formula; symmetry; system; theory; result
Mg2LaPt2; P4/mmm; -; r2SCAN-L; DOS within ~0.4 eV of EF 0.539 states/eV per atom
Ca3Ni2O6; I4/mmm; -; r²SCAN; "DOS within ~0.4 eV of EF 0.284 states/eV per atom; spin polarisation in the vicinity of the Fermi level 49.04 %; largest atomic spin magnetic moment 0.825 μ_B"
Ca2MgAu4Ga3; P-4m2; Cu dopant on an Au site (Cu_Au) (site 1 of 3), 1/16 substitution; HSE; DOS within ~0.4 eV of EF 0.395 states/eV per atom
NiCuAl3; P3m1; -; SCAN+rVV10; DOS within ~0.4 eV of EF 0.196 states/eV per atom
Y4RuNi3; P4/mmm; -; HSE; DOS within ~0.4 eV of EF 0.453 states/eV per atom
Sc2Ru3Ni; R-3m; neutral O interstitial, 24-atom cell; HSE; DOS within ~0.4 eV of EF 0.492 states/eV per atom
Mg2Ni3Si Laves phase; -; neutral antisite Mg on the Ni sublattice (Mg_Ni), 24 atoms/cell; SCAN; DOS within ~0.4 eV of EF 0.400 states/eV per atom
MgScGa; P31m; -; GGA-PBEsol; DOS within ~0.4 eV of EF 0.440 states/eV per atom
V2ReMoS8; Pmm2; -; HSE; DOS within ~0.4 eV of EF 0.205 states/eV per atom
Hf4GaC2Se; P-6m2; neutral Hf vacancy (site 1 of 2), 32-atom cell; r²SCAN; DOS within ~0.4 eV of EF 0.276 states/eV per atom
ordered PtS0.2SeTe0.8; P3m1; Br dopant on a Se site (Br_Se) (site 2 of 5), 1/15 substitution; HSE06+D3(BJ); DOS within ~0.4 eV of EF 0.265 states/eV per atom
theta-TaN; P-6m2; Zn dopant on a Ta site (Zn_Ta), 1/18 substitution; r²SCAN; DOS within ~0.4 eV of EF 0.193 states/eV per atom